r2SCAN+U run on MgNiMnF6 (space group Pna21) (remark: the magnetic order is undecided) finished: maximum magnetic moment on an individual atom = 4.26 μ_B, spontaneous magnetization = 0.34 T, energy gain of the FM state over the most stable alternative spin configuration = -13 meV per magnetic atom
r2SCAN+U run on Mg6MnO8 (space group Fm-3m) finished: maximum magnetic moment on an individual atom = 2.65 μ_B, spontaneous magnetization = 0.00 T, energy gain of the FM state over the most stable alternative spin configuration = -2 meV per magnetic atom
DFT (r2SCAN) run on CrCoB8 (space group P2/m) finished: maximum magnetic moment on an individual atom = 0.73 μ_B, spontaneous magnetization = 0.00 T, abs(P(EF)) = 0.00 %, energy gain of the FM state over the most stable alternative spin configuration = -21 meV per magnetic atom
DFT (r2SCAN) run on Na3AgGaVO4 (space group R3m) finished: maximum magnetic moment on an individual atom = 1.57 μ_B, spontaneous magnetization = 0.00 T, abs(P(EF)) = 0.00 %, energy gain of the FM state over the most stable alternative spin configuration = -52 meV per magnetic atom
DFT (r2SCAN) run on MnHg2In4Sn2 (space group P2/m) finished: maximum magnetic moment on an individual atom = 3.77 μ_B, spontaneous magnetization = 0.00 T, abs(P(EF)) = 0.00 %, energy gain of the FM state over the most stable alternative spin configuration = -16 meV per magnetic atom
DFT (r2SCAN) run on MnAg7 (space group Fm-3m) finished: maximum magnetic moment on an individual atom = 4.42 μ_B, spontaneous magnetization = 0.00 T, abs(P(EF)) = 0.00 %, energy gain of the FM state over the most stable alternative spin configuration = -39 meV per magnetic atom
DFT (r2SCAN) run on triiron aluminide (space group I4/mmm) finished: maximum magnetic moment on an individual atom = 2.65 μ_B, spontaneous magnetization = 1.77 T, abs(P(EF)) = 21 %, energy gain of the FM state over the most stable alternative spin configuration = 137 meV per magnetic atom [observed: Fe3Al (Fm-3m): saturation magnetisation 1.1 T (293 K); Fe3Al (bcc, CsCl superlattice): ordered moment 1.46 μB (for Fe, Fe I site)]
DFT (r2SCAN) run on Al3CrZr24N32 (space group P-3m1) (remark: the magnetic order is undecided) finished: maximum magnetic moment on an individual atom = 2.35 μ_B, spontaneous magnetization = 0.04 T, abs(P(EF)) = 2 %
DFT (r2SCAN) run on Tb4YN3 (space group R-3m) (remark: 4f moments left out) finished: maximum magnetic moment on an individual atom = 0.28 μ_B, spontaneous magnetization = 0.00 T, abs(P(EF)) = 0.00 %, energy gain of the FM state over the most stable alternative spin configuration = -10 meV per magnetic atom
DFT (r2SCAN) run on CeCmO4 (space group I4_1/amd) finished: maximum magnetic moment on an individual atom = 5.79 μ_B, spontaneous magnetization = 0.00 T, energy gain of the FM state over the most stable alternative spin configuration = -28 meV per magnetic atom
DFT (r2SCAN) run on YBeVO4 (space group Pnma) finished: maximum magnetic moment on an individual atom = 1.51 μ_B, spontaneous magnetization = 0.00 T, energy gain of the FM state over the most stable alternative spin configuration = -7 meV per magnetic atom
r2SCAN+U run on FeMoO3 (space group R-3) finished: maximum magnetic moment on an individual atom = 3.90 μ_B, spontaneous magnetization = 0.00 T, energy gain of the FM state over the most stable alternative spin configuration = -289 meV per magnetic atom
DFT (r2SCAN) run on AgUS3 (space group R-3) finished: maximum magnetic moment on an individual atom = 1.23 μ_B, spontaneous magnetization = 0.00 T, energy gain of the FM state over the most stable alternative spin configuration = -13 meV per magnetic atom
DFT (r2SCAN) run on Li2Ca6Sc4O11 (space group Pmmm) (remark: the magnetic order is undecided) finished: maximum magnetic moment on an individual atom = 0.33 μ_B, spontaneous magnetization = 0.07 T, abs(P(EF)) = 70 %, energy gain of the FM state over the most stable alternative spin configuration = 0.0 meV per magnetic atom
DFT (r2SCAN) run on MnScGaS4 (space group Pnma) finished: maximum magnetic moment on an individual atom = 4.33 μ_B, spontaneous magnetization = 0.00 T, energy gain of the FM state over the most stable alternative spin configuration = -7 meV per magnetic atom
r2SCAN+U run on GeW2O6 (space group Pbcn) finished: maximum magnetic moment on an individual atom = 0.85 μ_B, spontaneous magnetization = 0.00 T, energy gain of the FM state over the most stable alternative spin configuration = -127 meV per magnetic atom
DFT (r2SCAN) run on MgTaCoB6 (space group Pmma) finished: maximum magnetic moment on an individual atom = 0.70 μ_B, spontaneous magnetization = 0.00 T, abs(P(EF)) = 0.00 %, energy gain of the FM state over the most stable alternative spin configuration = -13 meV per magnetic atom
hybrid DFT (HSE06) run on CrIrTeO6 (space group P4_2nm) finished: maximum magnetic moment on an individual atom = 2.43 μ_B, spontaneous magnetization = 0.00 T, energy gain of the FM state over the most stable alternative spin configuration = -2 meV per magnetic atom
DFT (r2SCAN) run on Cs9AuO (space group Cmmm) finished: maximum magnetic moment on an individual atom = 0.06 μ_B, spontaneous magnetization = 0.00 T, abs(P(EF)) = 0.00 %
r2SCAN+U+rVV10 run on LiMoF4 (space group P2_1/c) finished: maximum magnetic moment on an individual atom = 1.70 μ_B, spontaneous magnetization = 0.00 T, energy gain of the FM state over the most stable alternative spin configuration = -1 meV per magnetic atom
DFT (r2SCAN) run on Ti6GaSbH2 (space group P4/mmm) finished: maximum magnetic moment on an individual atom = 0.57 μ_B, spontaneous magnetization = 0.00 T, abs(P(EF)) = 0.00 %, energy gain of the FM state over the most stable alternative spin configuration = -32.8 meV per magnetic atom
r2SCAN+U run on VWO4 (space group P2/c) finished: maximum magnetic moment on an individual atom = 2.13 μ_B, spontaneous magnetization = 0.00 T, energy gain of the FM state over the most stable alternative spin configuration = -30.9 meV per magnetic atom
DFT (r2SCAN) run on ZrTi2Mo (space group Fm-3m) finished: maximum magnetic moment on an individual atom = 0.82 μ_B, spontaneous magnetization = 0.42 T, abs(P(EF)) = 25 %
DFT (r2SCAN) run on V2GaN (space group P63/mmc) finished: maximum magnetic moment on an individual atom = 0.81 μ_B, spontaneous magnetization = 0.00 T, abs(P(EF)) = 0.00 %, energy gain of the FM state over the most stable alternative spin configuration = -10 meV per magnetic atom
DFT (r2SCAN) run on Ba3SiO (space group R-3) (remark: the magnetic order is undecided) finished: maximum magnetic moment on an individual atom = 0.23 μ_B, spontaneous magnetization = 0.00 T, abs(P(EF)) = 99 %, energy gain of the FM state over the most stable alternative spin configuration = 0.0 meV per magnetic atom
DFT (r2SCAN) run on CaLaRu (space group P4/mmm) (remark: the magnetic order is undecided) finished: maximum magnetic moment on an individual atom = 0.03 μ_B, spontaneous magnetization = 0.02 T, abs(P(EF)) = 15 %
DFT (r2SCAN) run on Ba2Ta3Nb12O32 (space group R3) (remark: the magnetic order is undecided) finished: maximum magnetic moment on an individual atom = 0.06 μ_B, spontaneous magnetization = 0.01 T, abs(P(EF)) = 40 %, energy gain of the FM state over the most stable alternative spin configuration = 1.2 meV per magnetic atom
DFT (r2SCAN) run on Co2Mn7N9 (space group C2/m) finished: maximum magnetic moment on an individual atom = 3.23 μ_B, spontaneous magnetization = 0.00 T, abs(P(EF)) = 0.00 %, energy gain of the FM state over the most stable alternative spin configuration = -90 meV per magnetic atom
DFT (r2SCAN) run on CrGeO4 (space group Cmmm) finished: maximum magnetic moment on an individual atom = 1.82 μ_B, spontaneous magnetization = 0.41 T, abs(P(EF)) = 100 %, energy gain of the FM state over the most stable alternative spin configuration = 19.2 meV per magnetic atom
r2SCAN+U+rVV10 run on Fe2O(CO2)F4 (space group P2_1/c) finished: maximum magnetic moment on an individual atom = 3.76 μ_B, spontaneous magnetization = 0.00 T, energy gain of the FM state over the most stable alternative spin configuration = -261 meV per magnetic atom
r2SCAN+U run on DyMoO3 (space group Pnma) (remark: 4f moments left out) finished: maximum magnetic moment on an individual atom = 1.67 μ_B, spontaneous magnetization = 0.00 T, energy gain of the FM state over the most stable alternative spin configuration = -59 meV per magnetic atom
DFT (r2SCAN) run on V2CO (space group R-3m) finished: maximum magnetic moment on an individual atom = 0.84 μ_B, spontaneous magnetization = 0.00 T, energy gain of the FM state over the most stable alternative spin configuration = -28 meV per magnetic atom